Task: estimate the phonons alone in r2SCAN, at 300 K result for InS4Sc2 (space group Fd-3m).
Answer: conduction-electron mean free path at 300 K calculated with r2SCAN plus any correction for spin-orbit interaction 2.9 nm and phonon-limited electrical resistivity at 300 K (r2SCAN, including any spin-orbit correction) 139.35 μΩ-cm

Q: What does phonons alone in r2SCAN, at 300 K give for Zr3CuC (space group Cmcm)?
A: The conduction-electron mean free path at 300 K calculated with r2SCAN plus any correction for spin-orbit interaction is 5.1 nm and the phonon-limited electrical resistivity at 300 K (r2SCAN, including any spin-orbit correction) is 43.23 μΩ-cm.

Task: estimate the the Boltzmann equation for a metal (on r2SCAN's electron-phonon coupling, with PBEsol's spin-orbit correction) result for GaGe3HfSc (space group Amm2).
Answer: conduction-electron mean free path at 300 K calculated with r2SCAN plus any correction for spin-orbit interaction 7.1 nm, phonon-limited electrical resistivity at 300 K 20.71 μΩ-cm, r2SCAN square-wire resistivity ρ (w = 8 nm, T = 300 K, any SOC correction included) 26.2 μΩ-cm, electron transport relaxation time τ_tr at 300 K (Drude model, r2SCAN, incl. any SOC correction) 9.1 fs, resistivity anisotropy ρ_max/ρ_min (r2SCAN, with any spin-orbit correction) 2.12 and lowest principal value of ρ_e-ph at 300 K from r2SCAN with any correction for spin-orbit interaction 15.50 μΩ-cm

Task: estimate the the Boltzmann equation for a metal (on r2SCAN's electron-phonon coupling, with PBEsol's spin-orbit correction) result for As4TeTh5 (space group C2/m).
Answer: conduction-electron mean free path at 300 K calculated with r2SCAN plus any correction for spin-orbit interaction 5.5 nm, phonon-limited electrical resistivity at 300 K 33.23 μΩ-cm, r2SCAN square-wire resistivity ρ (w = 8 nm, T = 300 K, any SOC correction included) 48.7 μΩ-cm, electron transport relaxation time τ_tr at 300 K (Drude model, r2SCAN, incl. any SOC correction) 9.2 fs, resistivity anisotropy ρ_max/ρ_min (r2SCAN, with any spin-orbit correction) 1.20 and lowest principal value of ρ_e-ph at 300 K from r2SCAN with any correction for spin-orbit interaction 30.88 μΩ-cm

Q: What does the Boltzmann equation for a metal (on r2SCAN's electron-phonon coupling, with PBEsol's spin-orbit correction) give for HfNb2C2 (space group Immm)?
A: The conduction-electron mean free path at 300 K calculated with r2SCAN plus any correction for spin-orbit interaction is 10.3 nm, the phonon-limited electrical resistivity at 300 K (r2SCAN, including any spin-orbit correction) is 18.21 μΩ-cm, the r2SCAN square-wire resistivity ρ (w = 8 nm, T = 300 K, any SOC correction included) is 21.2 μΩ-cm, the Drude relaxation time at 300 K is 16.4 fs, the resistivity anisotropy ρ_max/ρ_min (r2SCAN, with any spin-orbit correction) is 4.44 and the lowest principal value of ρ_e-ph at 300 K from r2SCAN with any correction for spin-orbit interaction is 12.03 μΩ-cm.

Task: estimate the phonons alone in r2SCAN, at 300 K result for NiRhBe2 (space group Fm-3m).
Answer: conduction-electron mean free path at 300 K calculated with r2SCAN plus any correction for spin-orbit interaction 25.8 nm and phonon-limited electrical resistivity at 300 K (r2SCAN, including any spin-orbit correction) 3.80 μΩ-cm

Q: What does the Boltzmann equation for a metal (on r2SCAN's electron-phonon coupling, with PBEsol's spin-orbit correction) give for HfTiCu (space group P4/nmm)?
A: The conduction-electron mean free path at 300 K calculated with r2SCAN plus any correction for spin-orbit interaction is 5.9 nm, the phonon-limited electrical resistivity at 300 K is 38.00 μΩ-cm, the r2SCAN square-wire resistivity ρ (w = 8 nm, T = 300 K, any SOC correction included) is 50.7 μΩ-cm, the electron transport relaxation time τ_tr at 300 K (Drude model, r2SCAN, incl. any SOC correction) is 14.0 fs, the resistivity anisotropy ρ_max/ρ_min (r2SCAN, with any spin-orbit correction) is 2.30 and the lowest principal value of ρ_e-ph at 300 K from r2SCAN with any correction for spin-orbit interaction is 30.85 μΩ-cm.

Q: What does the Boltzmann equation for a metal (on r2SCAN's electron-phonon coupling, with PBEsol's spin-orbit correction) give for GaSnSr (space group P63/mmc)?
A: The conduction-electron mean free path at 300 K calculated with r2SCAN plus any correction for spin-orbit interaction is 12.0 nm, the phonon-limited electrical resistivity at 300 K (r2SCAN, including any spin-orbit correction) is 73.23 μΩ-cm, the r2SCAN square-wire resistivity ρ (w = 8 nm, T = 300 K, any SOC correction included) is 85.2 μΩ-cm, the electron transport relaxation time τ_tr at 300 K (Drude model, r2SCAN, incl. any SOC correction) is 18.7 fs, the resistivity anisotropy ρ_max/ρ_min (r2SCAN, with any spin-orbit correction) is 2.11 and the lowest principal value of ρ_e-ph at 300 K from r2SCAN with any correction for spin-orbit interaction is 47.60 μΩ-cm.

Task: estimate the the Boltzmann equation for a metal (on r2SCAN's electron-phonon coupling, with PBEsol's spin-orbit correction) result for C2TaTi2 (space group C2/c).
Answer: conduction-electron mean free path at 300 K calculated with r2SCAN plus any correction for spin-orbit interaction 6.2 nm, phonon-limited electrical resistivity at 300 K 25.08 μΩ-cm, r2SCAN square-wire resistivity ρ (w = 8 nm, T = 300 K, any SOC correction included) 38.5 μΩ-cm, electron transport relaxation time τ_tr at 300 K (Drude model, r2SCAN, incl. any SOC correction) 13.1 fs, resistivity anisotropy ρ_max/ρ_min (r2SCAN, with any spin-orbit correction) 1.99 and lowest principal value of ρ_e-ph at 300 K from r2SCAN with any correction for spin-orbit interaction 18.53 μΩ-cm

Task: estimate the phonons alone in r2SCAN, at 300 K result for Al3CZr3 (space group Fd-3m).
Answer: conduction-electron mean free path at 300 K calculated with r2SCAN plus any correction for spin-orbit interaction 1.7 nm and phonon-limited electrical resistivity at 300 K (r2SCAN, including any spin-orbit correction) 161.40 μΩ-cm

Q: What does phonons alone in r2SCAN, at 300 K give for Sc5AsS4 (space group Immm)?
A: The conduction-electron mean free path at 300 K calculated with r2SCAN plus any correction for spin-orbit interaction is 3.8 nm and the phonon-limited electrical resistivity at 300 K (r2SCAN, including any spin-orbit correction) is 31.86 μΩ-cm.

Q: What does phonons alone in r2SCAN, at 300 K give for GaLaZn (space group C2/m)?
A: The conduction-electron mean free path at 300 K calculated with r2SCAN plus any correction for spin-orbit interaction is 7.4 nm and the phonon-limited electrical resistivity at 300 K (r2SCAN, including any spin-orbit correction) is 63.06 μΩ-cm.

Q: What does the Boltzmann equation for a metal (on r2SCAN's electron-phonon coupling, with PBEsol's spin-orbit correction) give for HfSb (space group P213)?
A: The conduction-electron mean free path at 300 K calculated with r2SCAN plus any correction for spin-orbit interaction is 8.7 nm, the phonon-limited electrical resistivity at 300 K (r2SCAN, including any spin-orbit correction) is 23.18 μΩ-cm, the r2SCAN square-wire resistivity ρ (w = 8 nm, T = 300 K, any SOC correction included) is 43.2 μΩ-cm, the Drude relaxation time at 300 K is 13.7 fs, the resistivity anisotropy ρ_max/ρ_min (r2SCAN, with any spin-orbit correction) is 1.00 and the lowest principal value of ρ_e-ph at 300 K from r2SCAN with any correction for spin-orbit interaction is 23.18 μΩ-cm.

Q: What does phonons alone in r2SCAN, at 300 K give for YPd3S4 (space group Pm-3n)?
A: The conduction-electron mean free path at 300 K calculated with r2SCAN plus any correction for spin-orbit interaction is 4.1 nm and the phonon-limited electrical resistivity at 300 K is 92.17 μΩ-cm.

Task: estimate the phonons alone in r2SCAN, at 300 K result for CuIn2Se4 (space group I-4).
Answer: conduction-electron mean free path at 300 K calculated with r2SCAN plus any correction for spin-orbit interaction 4.3 nm and phonon-limited electrical resistivity at 300 K (r2SCAN, including any spin-orbit correction) 67.30 μΩ-cm

Q: What does phonons alone in r2SCAN, at 300 K give for C3GaTi4 MAX phase?
A: The conduction-electron mean free path at 300 K calculated with r2SCAN plus any correction for spin-orbit interaction is 13.4 nm and the phonon-limited electrical resistivity at 300 K is 19.20 μΩ-cm.

Q: What does the Boltzmann equation for a metal (on r2SCAN's electron-phonon coupling, with PBEsol's spin-orbit correction) give for Hf6NiSb2 (space group P-62m)?
A: The conduction-electron mean free path at 300 K calculated with r2SCAN plus any correction for spin-orbit interaction is 4.2 nm, the phonon-limited electrical resistivity at 300 K (r2SCAN, including any spin-orbit correction) is 46.20 μΩ-cm, the r2SCAN square-wire resistivity ρ (w = 8 nm, T = 300 K, any SOC correction included) is 20.3 μΩ-cm, the electron transport relaxation time τ_tr at 300 K (Drude model, r2SCAN, incl. any SOC correction) is 9.9 fs, the ratio of the resistivity along the least conductive direction to that along the most conductive is 13.29 and the phonon-limited electrical resistivity at 300 K in the lowest-resistivity direction is 17.72 μΩ-cm.

Task: estimate the the Boltzmann equation for a metal (on r2SCAN's electron-phonon coupling, with PBEsol's spin-orbit correction) result for HfTe3 (space group P21/m).
Answer: conduction-electron mean free path at 300 K calculated with r2SCAN plus any correction for spin-orbit interaction 3.7 nm, phonon-limited electrical resistivity at 300 K (r2SCAN, including any spin-orbit correction) 100.21 μΩ-cm, r2SCAN square-wire resistivity ρ (w = 8 nm, T = 300 K, any SOC correction included) 51.0 μΩ-cm, electron transport relaxation time τ_tr at 300 K (Drude model, r2SCAN, incl. any SOC correction) 5.4 fs, ratio of the resistivity along the least conductive direction to that along the most conductive 43.96 and phonon-limited electrical resistivity at 300 K in the lowest-resistivity direction 46.43 μΩ-cm

Q: What does the Boltzmann equation for a metal (on r2SCAN's electron-phonon coupling, with PBEsol's spin-orbit correction) give for HfNi4P2 (space group P42/mnm)?
A: The conduction-electron mean free path at 300 K calculated with r2SCAN plus any correction for spin-orbit interaction is 3.0 nm, the phonon-limited electrical resistivity at 300 K is 45.57 μΩ-cm, the r2SCAN square-wire resistivity ρ (w = 8 nm, T = 300 K, any SOC correction included) is 50.3 μΩ-cm, the electron transport relaxation time τ_tr at 300 K (Drude model, r2SCAN, incl. any SOC correction) is 9.7 fs, the resistivity anisotropy ρ_max/ρ_min (r2SCAN, with any spin-orbit correction) is 1.26 and the lowest principal value of ρ_e-ph at 300 K from r2SCAN with any correction for spin-orbit interaction is 39.28 μΩ-cm.

Q: What does phonons alone in r2SCAN, at 300 K give for NZr2 (space group P42/mnm)?
A: The conduction-electron mean free path at 300 K calculated with r2SCAN plus any correction for spin-orbit interaction is 5.8 nm and the phonon-limited electrical resistivity at 300 K is 27.27 μΩ-cm.

Task: estimate the phonons alone in r2SCAN, at 300 K result for Al3Ba3Ga2 (space group P63/mmc).
Answer: conduction-electron mean free path at 300 K calculated with r2SCAN plus any correction for spin-orbit interaction 3.6 nm and phonon-limited electrical resistivity at 300 K (r2SCAN, including any spin-orbit correction) 95.67 μΩ-cm

Q: What does the Boltzmann equation for a metal (on r2SCAN's electron-phonon coupling, with PBEsol's spin-orbit correction) give for LuPt (space group Pnma)?
A: The conduction-electron mean free path at 300 K calculated with r2SCAN plus any correction for spin-orbit interaction is 7.5 nm, the phonon-limited electrical resistivity at 300 K (r2SCAN, including any spin-orbit correction) is 25.40 μΩ-cm, the r2SCAN square-wire resistivity ρ (w = 8 nm, T = 300 K, any SOC correction included) is 32.2 μΩ-cm, the Drude relaxation time at 300 K is 13.4 fs, the resistivity anisotropy ρ_max/ρ_min (r2SCAN, with any spin-orbit correction) is 2.05 and the lowest principal value of ρ_e-ph at 300 K from r2SCAN with any correction for spin-orbit interaction is 18.64 μΩ-cm.

Task: estimate the the Boltzmann equation for a metal (on r2SCAN's electron-phonon coupling, with PBEsol's spin-orbit correction) result for Ti3SnO (space group Cmcm).
Answer: conduction-electron mean free path at 300 K calculated with r2SCAN plus any correction for spin-orbit interaction 2.1 nm, phonon-limited electrical resistivity at 300 K (r2SCAN, including any spin-orbit correction) 83.85 μΩ-cm, r2SCAN square-wire resistivity ρ (w = 8 nm, T = 300 K, any SOC correction included) 70.0 μΩ-cm, electron transport relaxation time τ_tr at 300 K (Drude model, r2SCAN, incl. any SOC correction) 5.6 fs, ratio of the resistivity along the least conductive direction to that along the most conductive 2.11 and phonon-limited electrical resistivity at 300 K in the lowest-resistivity direction 60.71 μΩ-cm

Q: What does phonons alone in r2SCAN, at 300 K give for Ba2CuS3 (space group Immm)?
A: The conduction-electron mean free path at 300 K calculated with r2SCAN plus any correction for spin-orbit interaction is 11.0 nm and the phonon-limited electrical resistivity at 300 K is 59.96 μΩ-cm.